Computed values

Compound & Space group & Case & Functional & Elastic Debye temperature [K] & observed \\
\hline
alpha-Zr & P63/mmc & at 1.5 GPa & GGA-PBEsol & 254.1 & Zr (hcp, P63/mmc) at ambient pressure: Debye temperature 289 K \\
D022 TlPd3 & - & - & GGA-PBEsol & 247.2 & - \\
w-InN & - & (0001) in-plane biaxial strain of +1.5% & GGA-PBEsol & 375.6 & unstrained InN (P63mc): Debye temperature 660 K (298 K) \\
NbRuRhAl & P4mm & - & GGA-PBEsol & 432.0 & - \\